Computed values

Calculations on a free-standing 1.56 nm diameter [100] nanowire of Au [Fm-3m] (45 atoms per repeat) with DFT (r2SCAN) yield a N$_{broken}$/N$_{bulk}$ for bonds no longer than 3.5 Å in the ideal cut of 19 % and a share of atoms with fewer nearest neighbours than in the bulk (ideal cut) of 53 %.
Calculations on a freestanding [111]-oriented nanowire, 0.59 nm in diameter, of cubic CoSi [P2$_1$3] (20 atoms/cell, cell formula Co$_{10}$Si$_{10}$) with DFT (r2SCAN) yield a N$_{broken}$/N$_{bulk}$ for bonds no longer than 2.75 Å in the ideal cut of 39 % and a share of atoms with fewer nearest neighbours than in the bulk (ideal cut) of 90 %.
With DFT (r2SCAN), we obtain for a freestanding [111]-oriented nanowire, 0.48 nm in diameter, of cubic TiN [Fm$\bar{3}$m] (14 atoms/cell, cell formula Ti$_7$N$_7$) a N$_{broken}$/N$_{bulk}$ for bonds no longer than 2.54 Å in the ideal cut of 43 % and a share of atoms with fewer nearest neighbours than in the bulk (ideal cut) of 86 %.
With DFT (r2SCAN), we obtain for a free-standing 0.95 nm diameter [001] nanowire of TiAl [P4/mmm] (indices of the four-atom cell, 18 atoms per repeat, as Al9Ti9) a N$_{broken}$/N$_{bulk}$ for bonds no longer than 3.37 Å in the ideal cut of 30 % and a share of atoms with fewer nearest neighbours than in the bulk (ideal cut) of 78 %.